First-principles data

| formula | symmetry | system | functional | remark | result |
|---|---|---|---|---|---|
| RuRhPtAl3 | #38 | (010)-oriented surface, 6.2 Å thick layer | DFT-PBEsol | - | surface energy γ 2.22 J m-2 |
| T′-phase La2CuO4 | - | - | optPBE-vdW | - | DOS within ~0.4 eV of EF 0.233 states/eV per atom |
| ferroelectric LiTaO3 | - | tellurium replacing tantalum, dopant: Te, 25% | DFT-PBEsol | doubtful | total magnetic moment per cell 0.321 μB; maximum spin magnetic moment on a single atom 0.050 μB |
| Fe3Ir | - | (100)-oriented slab, film thickness ca. 8 Å, {0001} surface in the underlying hexagonal setting, Mn substitution at the outermost Fe positions | hybrid DFT (HSE06) | doubtful | WF 4.63 eV |
| Nb6VPt | #139 | - | r2SCAN+SOC | - | DOS within ~0.2 eV of EF 0.815 states/eV per atom |
| Pt4Ag | #87 | - | vdW-DF3-opt2 | doubtful: it includes the strain energy of another functional's geometry | formation energy from the elements 0.03 eV per atom |
| Zr4CN2O | Cmmm | - | SevenNet-0 (machine-learned potential) | - | volume per atom 12.5 Å³ per atom |
| MnCoCdSi | #99 | (110)-oriented surface, 7.8 Å thick layer | DFT (LDA) | - | magnetization M 0.73 Bohr magnetons per atom |